{"formula": "clean (100)-oriented TiN surface", "case": "reaction [C2H2N3]* + Mo(CO)6 → [C2H2N3]Mo(CO)5* + CO at a full inhibitor layer of 1,2,4-triazole (bound by triazole → C2H2N3* + ½ H2; 5.6 per nm²), less one molecule per cell,, 1.78 nm² of surface per supercell", "xc": "rev-vdW-DF2//r2SCAN+rVV10", "remark": "not checked against measurements", "reaction energy before product desorption, relative to the separated reactants [eV]": -0.03, "overall energy change of reaction from isolated reactants to isolated products [eV]": 0.13}
{"formula": "bare ruthenium(0001)", "case": "reaction [C5H14NSi]* + HfCp2Me2 → Me* + [C5H14NSi]Hf(C5H5)2Me* (HfCp2Me2 = bis(cyclopentadienyl)dimethylhafnium) at a full inhibitor layer of (dimethylamino)trimethylsilane (bound by SiMe3(NMe2) → SiC5H14N* + ½ H2; 1.9 per nm²), less one molecule per cell,, 1.57 nm² surface unit cell, gas-phase pressure of 10 Pa", "xc": "transition-state theory on optB88-vdW//r2SCAN+rVV10", "remark": "not checked against measurements; from a constrained structure, not a true saddle; with estimated vibrations", "log10 of the net rate per site in s⁻¹ at 150 °C, ignoring competing reactions": -14.5, "log10 of the net rate per site in s⁻¹ at 250 °C, ignoring competing reactions": -12.4, "log10 of the net rate per site in s⁻¹ at 350 °C, ignoring competing reactions": -11.9}
{"formula": "bare tungsten(110)", "case": "reaction [C4H7O]* + MoF6 → F* + [C4H7O]MoF5* at a full inhibitor layer of butanal (bound by butanal → C4H7O* + ½ H2; 4.0 per nm²), 1.48 nm² surface unit cell, gas-phase pressure of 10 Pa", "xc": "transition-state theory on optB88-vdW//r2SCAN+rVV10", "remark": "not checked against measurements; from a constrained structure, not a true saddle; the adsorbed precursor is ionized, so this holds only at about one per cell; the product can fall back, so it assumes a further step that takes 1 s; the top may be a constrained point on the way into the layer; with estimated vibrations", "log10 of the net rate per site in s⁻¹ at 250 °C, ignoring competing reactions": -0.3, "log10 of the net rate per site in s⁻¹ at 400 °C, ignoring competing reactions": -3.0, "log10 of the net rate per site in s⁻¹ at 550 °C, ignoring competing reactions": -4.8}
{"formula": "a-MoO3 surface (4.1 OH nm⁻²) representing the native oxide of molybdenum", "case": "reaction O-H* + Ru(EtCp)2 → O-Ru(EtCp)* + EtCpH (Ru(EtCp)2 = bis(ethylcyclopentadienyl)ruthenium) at a full inhibitor layer of (dimethylamino)trimethylsilane (bound by SiMe3(NMe2) + H* → SiC3H9* + C2H7N; 2.7 per nm²), less one molecule per cell,, 1.46 nm² of surface per supercell", "xc": "r2SCAN+rVV10", "remark": "not checked against measurements; a lower path may exist; from a constrained structure, not a true saddle; one patch of a glass that a learned potential made", "ETS − E(separated reactants) [eV]": 1.26, "energy barrier with respect to the adsorbed state [eV]": 2.38, "transition-state destabilization by the inhibitor (positive if raised), inhibited minus uninhibited surface at their respective best sites [eV]": 1.39}
{"formula": "bare copper(111)", "case": "dimethylbis(methylcyclopentadienyl)hafnium adsorbed on a full inhibitor layer of butanethiol (bound by BuSH → C4H9S* + ½ H2; 6.1 per nm²), less one molecule per cell,, 1.48 nm² of surface per supercell", "xc": "transition-state theory on optB88-vdW//r2SCAN+rVV10", "remark": "not checked against measurements; with estimated vibrations", "log10[k_des,mol (s⁻¹)] at 150 °C": 8.8, "log10[k_des,mol (s⁻¹)] at 250 °C": 10.6, "log10[k_des,mol (s⁻¹)] at 350 °C": 11.9}
{"formula": "clean a-HfO2 surface", "case": "reaction Mo(CO)6 → MoC6O6* (in which its C bonds to the surface's O), 1.19 nm² of surface per supercell", "xc": "ωB97M-V//r2SCAN+rVV10", "remark": "r2SCAN+rVV10 missed its lab check on barriers; one patch of a glass that a learned potential made", "energy barrier with respect to the adsorbed state [eV]": 0.63, "ETS − E(separated reactants) [eV]": -0.59}
{"formula": "amorphous WO3 surface bearing 4.1 OH groups per square nanometer, a model of the native oxide on W metal", "case": "reaction O-H* + HfCl4 → O-HfCl3* + HCl at a full inhibitor layer of butylphosphonic acid (bound by BuPO3H2 + OH* → PC4H10O3* + H2O; 1.4 per nm²), less one molecule per cell,, 1.46 nm² surface unit cell, gas-phase pressure of 10 Pa", "xc": "transition-state theory on r2SCAN+rVV10", "remark": "not checked against measurements; one patch of a glass that a learned potential made; with estimated vibrations", "log10 of the net rate per site in s⁻¹ at 150 °C, ignoring competing reactions": 4.2, "log10 of the net rate per site in s⁻¹ at 250 °C, ignoring competing reactions": 4.1, "log10 of the net rate per site in s⁻¹ at 350 °C, ignoring competing reactions": 4.0}
{"formula": "bare molybdenum(110)", "case": "reaction Mo(CO)6 → Mo(CO)5* + CO* at a full inhibitor layer of butyltrihydroxysilane (bound by Si(nBu)(OH)3 → SiC4H11O3* + ½ H2; 5.2 per nm²), 1.54 nm² surface unit cell, gas-phase pressure of 10 Pa", "xc": "transition-state theory on rev-vdW-DF2//r2SCAN+rVV10", "remark": "not checked against measurements; an inhibitor lifts off the surface, over an unknown barrier; from a constrained structure, not a true saddle; includes a rearrangement of the surface; other bonds change too; the inhibitors move aside, over an unknown barrier; the reference layer relaxed to a lower form; with estimated vibrations", "log10 of the forward rate constant from the adsorbed state (s⁻¹) at 250 °C": -55.6}
{"formula": "methylated amorphous SiO2 (a model of SiOCH), with 2.8 Si-CH3 and 1.4 OH per nm²", "case": "reaction O-H* + Ru(EtCp)2 → O-Ru(EtCp)* + EtCpH (Ru(EtCp)2 = bis(ethylcyclopentadienyl)ruthenium) at a full inhibitor layer of (3-aminopropyl)triethoxysilane (bound by APTES + H* → SiC7H18NO2* + C2H6O; 0.7 per nm²), 1.45 nm² cell", "xc": "optB88-vdW//r2SCAN+rVV10", "remark": "not checked against measurements; one patch of a glass that a learned potential made; the slab may have a lower form", "ETS − E(separated reactants) [eV]": 1.49, "energy barrier with respect to the adsorbed state [eV]": 2.62, "transition-state destabilization by the inhibitor (positive if raised), inhibited minus uninhibited surface at their respective best sites [eV]": 0.68, "reaction energy before product desorption, relative to the separated reactants [eV]": 0.72, "overall energy change of reaction from isolated reactants to isolated products [eV]": 2.24}
{"formula": "β-Si3N4(0001) with 6.0 OH and 6.0 NH per nm², carrying the product of O-H* + Mo(PhEt)2 → O-Mo(PhEt)(PhEt·H)*", "case": "reaction Mo(PhEt)(PhEt·H)* + H2 → Mo(PhEt·H)(H2)* + PhEt (with the co-reactant's H-H bond parted), 1.50 nm² of surface per supercell", "xc": "optB88-vdW//r2SCAN+rVV10", "remark": "not checked against measurements; the reference surface relaxed to a lower form; the slab has a lower form; the surface rearranged as it relaxed", "overall energy change of reaction from isolated reactants to isolated products [eV]": 0.44}
{"formula": "amorphous Al2O3 film surface with an areal OH density of 7.2/nm²", "case": "bis(acetylacetonato)dioxomolybdenum adsorbed on a full inhibitor layer of (dimethylamino)trimethylsilane (bound by SiMe3(NMe2) + H* → SiC3H9* + C2H7N; 2.7 per nm²), less one molecule per cell,, 1.11 nm² surface unit cell, gas-phase pressure of 10 Pa", "xc": "transition-state theory on HSE06-D3(BJ)//r2SCAN+rVV10", "remark": "not checked against measurements; crowded by its periodic images; one patch of a glass that a learned potential made; the slab has a lower form; with estimated vibrations", "common logarithm of the fraction of sites occupied by the intact molecule at equilibrium at 250 °C, disregarding reactions": -1.3}
{"formula": "Si0.5Ge0.5(100)-(2×1) with the dangling bond of each dimer atom saturated by one H", "case": "reaction Si-H* + MoF6 → Si-MoF5* + HF, 1.22 nm² of surface per supercell", "xc": "rev-vdW-DF2//r2SCAN+rVV10", "remark": "r2SCAN+rVV10 missed its lab check on barriers; a higher saddle may lie on the way; a structure isn't fully relaxed; an electron probably moves on adsorption; one random arrangement of the alloy", "energy barrier with respect to the adsorbed state [eV]": 1.28}
{"formula": "hydroxylated monoclinic ZrO2(-111), with 4.5 bridging OH per nm², carrying the product of O-H* + Mo(NMe2)4 → O-Mo(NMe2)3* + HNMe2", "case": "reaction Mo(NMe2)3* + H2 → MoH(NMe2)2* + HNMe2 (with further changes of bonds), 1.33 nm² surface unit cell, gas-phase pressure of 10 Pa", "xc": "transition-state theory on optB88-vdW//r2SCAN+rVV10", "remark": "not checked against measurements; a barrierless path may exist; a bond of the adsorbed molecule is much longer than in the gas; a structure isn't fully relaxed; includes a rearrangement of the surface; other bonds change too; the precursor's own reaction is doubtful", "log10 of the net rate per site in s⁻¹ at 150 °C, ignoring competing reactions": -8.8, "log10 of the net rate per site in s⁻¹ at 250 °C, ignoring competing reactions": -6.7, "log10 of the net rate per site in s⁻¹ at 350 °C, ignoring competing reactions": -5.3, "log10 of the net rate per site in s⁻¹ at 450 °C, ignoring competing reactions": -4.2}
{"formula": "amorphous TiO2 film surface with an areal OH density of 4.1/nm²", "case": "reaction O-H* + TiCl4 → O-TiCl3* + HCl at a full inhibitor layer of acetylacetone (enol) (bound by Hacac + OH* → C5H7O2* + H2O; 2.0 per nm²), less one molecule per cell,, 1.46 nm² surface unit cell, gas-phase pressure of 10 Pa", "xc": "transition-state theory on optB88-vdW//r2SCAN+rVV10", "remark": "not checked against measurements; one patch of a glass that a learned potential made; with estimated vibrations", "log10 of the net rate per site in s⁻¹ at 150 °C, ignoring competing reactions": 4.3, "log10 of the net rate per site in s⁻¹ at 250 °C, ignoring competing reactions": 4.1, "log10 of the net rate per site in s⁻¹ at 350 °C, ignoring competing reactions": 3.7}
{"formula": "bare cubic TaN(100), distorted", "case": "dicarbonyl(cyclopentadienyl)(ethyl)ruthenium adsorbed, 1.54 nm² cell", "xc": "optB88-vdW//r2SCAN+rVV10", "remark": "not checked against measurements; a structure isn't fully relaxed; its electronic state is in doubt; the ideal slab's distortion is peculiar to this cell", "molecular adsorption energy, E(surface + molecule) − E(surface) − E(molecule) [eV]": -2.66}
{"formula": "bare Pt(111)", "case": "H2 adsorbed on a full inhibitor layer of acetylacetone (enol) (bound by Hacac → C5H7O2* + ½ H2; 2.4 per nm²), 1.67 nm² cell, gas at 10 Pa", "xc": "transition-state theory on rev-vdW-DF2//r2SCAN+rVV10", "remark": "r2SCAN+rVV10 missed its lab check on layers' densities and losses", "common logarithm of the fraction of sites occupied by the intact molecule at equilibrium at 250 °C, disregarding reactions": -7.0}
{"formula": "bare β-Mo2N(001)", "case": "HfCl4 adsorbed, 1.44 nm² of surface per supercell", "xc": "r2SCAN+rVV10", "remark": "not checked against measurements; r2SCAN+rVV10's magnetism here may be an artefact; the slab has a lower form", "molecular adsorption energy, E(surface + molecule) − E(surface) − E(molecule) [eV]": -4.08}